Relaxed structures from a DFT study of Ru(CH3C(CH)C(CH2)CH3) adsorbed on Ru/Si-terminated CsCl-type RuSi(110) precovered with 14.4 Si per nm²

They can include metastable forms and reference structures, such as a clean host or a free molecule. Learned potentials proposed many of the starting structures, and made any amorphous part.

A slab (C6H9Ru33Si46), relaxed in rev-vdW-DF2 with the first 32 atoms held:
94
Lattice="10.1525 0 0 -3.3842 9.5719 0 0 0 27.5" pbc="T T F"
Ru 0.846 1.196 6
Si 3.384 1.196 6
Ru 5.922 1.196 6
Si 8.46 1.196 6
Si 0 3.59 6
Ru 2.538 3.59 6
Si 5.076 3.59 6
Ru 7.614 3.59 6
Ru -0.846 5.982 6
Si 1.692 5.982 6
Ru 4.23 5.982 6
Si 6.768 5.982 6
Si -1.692 8.375 6
Ru 0.846 8.375 6
Si 3.384 8.375 6
Ru 5.922 8.375 6
Si 0 0 8.072
Ru 2.538 0 8.072
Si 5.076 0 8.072
Ru 7.614 0 8.072
Ru -0.846 2.393 8.072
Si 1.692 2.393 8.072
Ru 4.23 2.393 8.072
Si 6.768 2.393 8.072
Si -1.692 4.786 8.072
Ru 0.846 4.786 8.072
Si 3.384 4.786 8.072
Ru 5.922 4.786 8.072
Ru -2.538 7.179 8.072
Si 0 7.179 8.072
Ru 2.538 7.179 8.072
Si 5.076 7.179 8.072
Si 3.348 1.168 10.146
Ru 5.928 1.211 10.119
Si 8.495 1.222 10.119
Si 5.048 3.547 10.116
Ru 2.51 3.604 10.14
Ru 7.647 3.597 10.124
Si 6.75 5.95 10.12
Ru 5.934 8.348 10.127
Ru 0.837 8.408 10.143
Ru 0.836 1.193 10.177
Si 0.035 3.61 10.174
Ru -0.836 6 10.155
Si 1.728 6.015 10.178
Ru 4.211 5.995 10.156
Si -1.717 8.343 10.182
Si 3.41 8.415 10.155
Ru 7.757 0.153 12.136
Si 6.813 2.38 12.135
Si -1.673 4.782 12.126
Si 0.14 7.171 12.122
Si 5.063 0.075 12.202
Si 1.712 2.337 12.244
Ru 4.131 2.3 12.16
Ru 5.823 4.65 12.168
Si 3.414 4.741 12.18
Ru 7.464 6.997 12.243
Si 5.049 7.154 12.232
Si 6.795 9.462 12.223
Ru -0.766 2.551 12.284
Ru 0.968 4.938 12.268
Ru 2.624 7.427 12.25
Ru -0.985 9.355 12.273
Si -1.092 7.739 14.144
Si 8.994 0.721 14.212
Si 5.603 3.169 14.207
Si 7.063 5.104 14.323
Si 6.754 1.081 14.358
Si -0.917 3.907 14.405
Si 3.307 2.658 14.464
Si 2.599 5.087 14.483
Si 0.374 5.867 14.539
Si 3.784 7.152 14.496
Si 6.328 7.346 14.52
Si 1.953 8.758 14.533
Si 0.784 2.18 14.571
Ru -2.518 9.334 15.053
Si 3.212 0.416 15.383
H 7.04 6.84 17.139
C 6.756 9.502 17.084
C 3.4 0.433 17.236
H -1.331 6.791 17.195
H 5.808 8.959 17.152
C -2.178 8.806 17.261
H -0.07 0.989 17.35
C -2.222 7.318 17.571
H 4.239 0.904 17.764
C -1.019 9.502 17.932
H -2.261 7.165 18.663
C -1.097 9.556 19.439
H 1.328 0.421 19.763
H 3.107 0.585 19.853
H -1.042 8.55 19.883

A slab (C6H9Ru33Si46), relaxed in rev-vdW-DF2 with the first 32 atoms held:
94
Lattice="10.1525 0 0 -3.3842 9.5719 0 0 0 27.5" pbc="T T F"
Ru 0.846 1.196 6
Si 3.384 1.196 6
Ru 5.922 1.196 6
Si 8.46 1.196 6
Si 0 3.59 6
Ru 2.538 3.59 6
Si 5.076 3.59 6
Ru 7.614 3.59 6
Ru -0.846 5.982 6
Si 1.692 5.982 6
Ru 4.23 5.982 6
Si 6.768 5.982 6
Si -1.692 8.375 6
Ru 0.846 8.375 6
Si 3.384 8.375 6
Ru 5.922 8.375 6
Si 0 0 8.072
Ru 2.538 0 8.072
Si 5.076 0 8.072
Ru 7.614 0 8.072
Ru -0.846 2.393 8.072
Si 1.692 2.393 8.072
Ru 4.23 2.393 8.072
Si 6.768 2.393 8.072
Si -1.692 4.786 8.072
Ru 0.846 4.786 8.072
Si 3.384 4.786 8.072
Ru 5.922 4.786 8.072
Ru -2.538 7.179 8.072
Si 0 7.179 8.072
Ru 2.538 7.179 8.072
Si 5.076 7.179 8.072
Si 3.348 1.168 10.146
Ru 5.928 1.211 10.119
Si 8.494 1.222 10.12
Si 5.048 3.547 10.116
Ru 2.51 3.603 10.14
Ru 7.647 3.596 10.124
Si 6.75 5.95 10.121
Ru 5.934 8.348 10.127
Ru 0.837 8.408 10.143
Ru 0.836 1.193 10.177
Si 0.035 3.61 10.174
Ru -0.836 6 10.155
Si 1.728 6.015 10.177
Ru 4.211 5.995 10.156
Si -1.717 8.343 10.182
Si 3.41 8.415 10.154
Ru 7.756 0.152 12.137
Si 6.813 2.38 12.135
Si -1.673 4.782 12.126
Si 0.14 7.17 12.122
Si 5.064 0.075 12.2
Si 1.712 2.337 12.243
Ru 4.131 2.3 12.16
Ru 5.822 4.649 12.168
Si 3.414 4.742 12.18
Ru 7.464 6.996 12.243
Si 5.049 7.153 12.232
Ru 2.624 7.426 12.249
Si 6.795 9.462 12.223
Ru -0.766 2.551 12.284
Ru 0.969 4.937 12.267
Ru -0.985 9.355 12.274
Si -1.09 7.736 14.145
Si 8.992 0.717 14.213
Si 5.602 3.168 14.207
Si 7.06 5.104 14.323
Si 6.752 1.08 14.358
Si -0.922 3.903 14.407
Si 3.306 2.656 14.465
Si 2.597 5.085 14.483
Si 0.372 5.861 14.539
Si 3.782 7.15 14.495
Si 6.324 7.346 14.52
Si 1.952 8.756 14.53
Si 0.782 2.178 14.567
Ru -2.518 9.331 15.05
Si 3.21 0.412 15.379
H 6.961 6.854 17.141
C 6.777 9.522 17.088
C 3.407 0.397 17.23
H -1.413 6.734 17.183
H 5.812 9.012 17.158
C -2.181 8.782 17.258
H -0.01 1.009 17.36
C -2.28 7.296 17.567
H 4.253 0.853 17.761
C -1 9.441 17.927
H -2.317 7.144 18.659
C -1.044 9.441 19.436
H 1.379 0.267 19.8
H -0.949 8.421 19.842
H 3.154 0.476 19.852

A slab (C6H9Ru33Si46), relaxed in rev-vdW-DF2 with the first 32 atoms held:
94
Lattice="10.1525 0 0 -3.3842 9.5719 0 0 0 27.5" pbc="T T F"
Ru 0.846 1.196 6
Si 3.384 1.196 6
Ru 5.922 1.196 6
Si 8.46 1.196 6
Si 0 3.59 6
Ru 2.538 3.59 6
Si 5.076 3.59 6
Ru 7.614 3.59 6
Ru -0.846 5.982 6
Si 1.692 5.982 6
Ru 4.23 5.982 6
Si 6.768 5.982 6
Si -1.692 8.375 6
Ru 0.846 8.375 6
Si 3.384 8.375 6
Ru 5.922 8.375 6
Si 0 0 8.072
Ru 2.538 0 8.072
Si 5.076 0 8.072
Ru 7.614 0 8.072
Ru -0.846 2.393 8.072
Si 1.692 2.393 8.072
Ru 4.23 2.393 8.072
Si 6.768 2.393 8.072
Si -1.692 4.786 8.072
Ru 0.846 4.786 8.072
Si 3.384 4.786 8.072
Ru 5.922 4.786 8.072
Ru -2.538 7.179 8.072
Si 0 7.179 8.072
Ru 2.538 7.179 8.072
Si 5.076 7.179 8.072
Ru 0.85 1.198 10.097
Si 3.359 1.168 10.125
Si 0.024 3.628 10.126
Ru 7.615 3.597 10.107
Ru -0.836 5.993 10.123
Si 6.747 5.958 10.133
Si -1.727 8.356 10.099
Ru 5.902 8.374 10.134
Ru 5.934 1.198 10.168
Si 8.49 1.212 10.157
Si 5.073 3.547 10.188
Ru 2.535 3.609 10.155
Si 1.715 6.006 10.183
Ru 4.224 5.987 10.212
Ru 0.875 8.363 10.152
Si 3.401 8.381 10.243
Si 5.028 0.007 12.146
Ru -0.752 2.535 12.126
Si 8.44 4.799 12.136
Ru 7.745 0.127 12.243
Ru 4.095 2.248 12.23
Si 1.666 2.362 12.182
Si 6.829 2.395 12.169
Si 3.46 4.739 12.164
Ru 5.929 4.666 12.247
Ru 7.533 7.093 12.157
Si -0.021 7.182 12.153
Ru -1.007 9.475 12.16
Si 6.754 9.551 12.224
Ru 0.918 4.926 12.279
Si 5.054 7.217 12.259
Ru 2.551 7.352 12.39
Si -1.204 7.934 14.228
Si 3.49 0.38 14.3
Si 5.417 3.133 14.278
Si -0.568 4.236 14.318
Si 2.818 5.021 14.333
Si 6.893 1.287 14.435
Si 0.399 2.118 14.377
Si 0.625 6.317 14.437
Si 8.962 0.362 14.541
Si 2.883 2.621 14.482
Si 7.235 4.583 14.54
Si 6.86 6.83 14.485
Si 2.216 8.935 14.488
Si 4.992 7.815 15.405
Ru 2.679 6.954 15.573
H 5.468 5.267 17.099
C 4.207 7.656 17.05
H 0.41 7.48 17.348
H 4.057 4.219 17.387
C 3.654 6.367 17.445
C 1.501 7.551 17.37
H 1.941 4.177 17.578
C 2.223 6.339 17.64
H 3.86 8.567 17.552
H 0.443 5.131 17.688
C 4.532 5.168 17.669
H 1.876 8.521 17.7
C 1.491 5.079 18.015
H 4.805 5.107 18.738
H 1.494 4.959 19.112

A slab (C6H9Ru33Si46), relaxed in rev-vdW-DF2 with the first 32 atoms held:
94
Lattice="10.1525 0 0 -3.3842 9.5719 0 0 0 27.5" pbc="T T F"
Ru 0.846 1.196 6
Si 3.384 1.196 6
Ru 5.922 1.196 6
Si 8.46 1.196 6
Si 0 3.59 6
Ru 2.538 3.59 6
Si 5.076 3.59 6
Ru 7.614 3.59 6
Ru -0.846 5.982 6
Si 1.692 5.982 6
Ru 4.23 5.982 6
Si 6.768 5.982 6
Si -1.692 8.375 6
Ru 0.846 8.375 6
Si 3.384 8.375 6
Ru 5.922 8.375 6
Si 0 0 8.072
Ru 2.538 0 8.072
Si 5.076 0 8.072
Ru 7.614 0 8.072
Ru -0.846 2.393 8.072
Si 1.692 2.393 8.072
Ru 4.23 2.393 8.072
Si 6.768 2.393 8.072
Si -1.692 4.786 8.072
Ru 0.846 4.786 8.072
Si 3.384 4.786 8.072
Ru 5.922 4.786 8.072
Ru -2.538 7.179 8.072
Si 0 7.179 8.072
Ru 2.538 7.179 8.072
Si 5.076 7.179 8.072
Ru 0.843 1.202 10.15
Si 3.387 1.192 10.143
Ru 5.918 1.217 10.14
Ru 7.59 3.609 10.145
Ru -0.807 5.969 10.147
Ru 4.22 5.981 10.133
Si 6.734 5.971 10.122
Si -1.69 8.365 10.099
Ru 0.877 8.377 10.143
Si 3.398 8.377 10.136
Ru 5.932 8.375 10.095
Si 8.487 1.217 10.159
Si 0.017 3.603 10.178
Ru 2.515 3.584 10.169
Si 5.068 3.579 10.188
Si 1.711 6 10.186
Ru 7.664 0.067 12.136
Si 3.356 4.729 12.135
Si 8.367 4.808 12.145
Ru 7.585 7.155 12.121
Si 5.144 0.007 12.195
Ru 4.195 2.333 12.249
Si 6.817 2.372 12.185
Ru -0.848 2.536 12.22
Ru 5.845 4.845 12.236
Si 0.012 7.166 12.158
Ru 2.643 7.26 12.233
Si 5.138 7.304 12.192
Si -3.319 9.55 12.185
Ru -0.869 9.514 12.154
Si 1.678 2.304 12.335
Ru 0.906 4.875 12.345
Si 4.316 5.917 14.1
Si 9.026 0.675 14.215
Si -1.226 8.033 14.207
Si 3.683 0.335 14.297
Si -0.73 4.255 14.308
Si 5.79 2.919 14.381
Si 6.686 7.319 14.449
Si 0.515 2.252 14.543
Si 2.324 4.726 14.484
Si 7.065 4.936 14.464
Si 0.518 6.333 14.541
Si 2.114 8.333 14.458
Si 3.462 2.632 14.631
Ru 4.467 8.214 14.829
Si 6.836 0.898 15.206
C 4.213 7.244 16.788
H 4.806 6.328 16.894
H 3.152 7.118 17.025
C 4.85 8.496 17.034
C 6.758 0.953 17.061
H 6.842 7.606 17.076
H -3.304 9.388 17.119
C 6.313 8.489 17.461
H 6.182 1.703 17.616
C 4.048 9.569 17.728
H 6.382 8.456 18.562
C 4.07 9.511 19.237
H 8.423 0.279 19.637
H 3.917 8.482 19.599
H 6.674 0.586 19.66
